First-principles data

## Zr₃Ti₂S₁₀ (C2/m), isolated sheet, 1 monolayer
HISS results
remark: doubtful
me*: 0.63 m_0

## Tl2InN3O6 (C2)
MGGAC results
me*: 1.00 m_0

## KLi₂As (R3̄m)
TASK results
me*: 0.36 m_0

## Cs₂CdGeTe₄ (I4̄2m)
HISS+SOC results
me*: 0.43 m_0

## Mg2Zn2CdSe4Te (Cm)
DFT-PBEsol results
me*: 0.11 m_0

## InSbS (C2/m), isolated sheet, 1 monolayer
HSE06+D3 results
me*: 0.25 m_0

## stannite copper cadmium germanium sulfide
SG4 results
me*: 0.09 m_0

## CdInPSe (R3m)
r²SCAN+D4 results
me*: 0.08 m_0

## W4MoS6Te4 (Cm), sheet, 2 layers
HSE06+D3(BJ) results
me*: 0.56 m_0

## Be4ZnCd3S2Te6 (Fmm2)
HLE16 results
me*: 0.23 m_0

## KNaLiAu₃P₂ (R3m)
DFT-r2SCAN results
me*: 0.25 m_0

## La₂GeI₂ (P3̄m1), isolated sheet, 1 monolayer
HSE06+D3(BJ) results
me*: 0.27 m_0

## Ca₄Cu₃AgTe₄F₄ (I4̄2m)
LAK results
remark: doubtful
me*: 0.29 m_0

## Sr₄Te₃S (Pm3̄m)
DFT-PBEsol results
me*: 0.34 m_0

## NaTaOCl4 (C2/m)
HSE06+D3 results
me*: 1.27 m_0

## HgMgZn2Te4 (Pm)
WC results
me*: 0.07 m_0

## InGa4Sb5 (Imm2)
DFT-HSE06 results
me*: 0.03 m_0

## HfSnPtSe6 (R3)
HISS results
me*: 1.10 m_0

## Sr2HfZrO6 (P4/m)
TASK results
me*: 0.55 m_0

## Mg₆S₅Se (R3)
DFT-r2SCAN results
me*: 0.27 m_0

## InSbO3 (R-3), sheet, 2 layers
PBEsol+D3 results
me*: 1.62 m_0

## CaO₄Cl₂ (Ccce), isolated sheet, 1 monolayer
rVV10 results
me*: 0.90 m_0

## PbSnSSe (P21/m)
DFT-r2SCAN results
remark: doubtful
me*: 0.16 m_0

## LiIn5S4Se4 (P-42m)
DFT-r2SCAN results
me*: 0.19 m_0